| Crystal | Space group | Case | Theory | Remark | Result |
|---|---|---|---|---|---|
| Zn2NaRbSb2 | P-3m1 | - | GAM | - | Debye temperature from elastic constants 194.4 K |
| Al3Ir2 | I4/mmm | - | PBEsol | - | ρ × λ parallel to the c axis 47.03 10⁻¹⁶ Ω m² |
| Li2CsSb | Pmmn | - | PBEsol | doubtful | one-third of the trace of the high-frequency dielectric tensor 6.617; mean long-wavelength refractive index 2.572 |
| In2Mg3Se6 | R3 | - | r²SCAN | - | one-third of the trace of the high-frequency dielectric tensor 5.247; mean long-wavelength refractive index 2.291 |
| Na3AuI2 | I4/mmm | - | r²SCAN | - | conduction-band effective mass 0.60 m₀ |
| Sr2HfO4 | Pbam | +3% biaxial strain in the (001) plane | PBEsol | without LO-TO splitting | top zone-centre optical mode 600 1/cm |
| Ga3Zn3Te2SeI3 | P31m | - | rVV10 | - | elastic stiffness coefficient c13 12.99 GPa; elastic stiffness coefficient c33 29.80 GPa; elastic stiffness coefficient c44 8.67 GPa; VRH Poisson's ratio 0.279 |
| MoS3 (molybdenum trisulfide) | Imma | (001) plane strained biaxially by +2%, remaining dimensions unchanged | HSE06 | - | N(E) within ~0.2 eV of E_F 0.510 states/eV per atom; strain energy 12.07 meV per atom; average in-plane normal stress (+ tensile, − compressive) 5.034 GPa |
| Zn3CdS2Te2 | Pm | - | HSE06 | - | formation enthalpy -0.7 eV/atom |
| SnBeSb2 | I-42d | - | PET-OMAD-S (machine-learned potential) | without LO-TO splitting | top zone-centre optical mode 489 1/cm |
| SnScTe | P4/nmm | at p = 2 GPa | r²SCAN | without LO-TO splitting | top zone-centre optical mode 198 1/cm |
| NiCoTe2O2 | P4mm | (001) plane strained biaxially by +1.2% | PBEsol | - | strain component in the direction normal to (001) -1.613 % |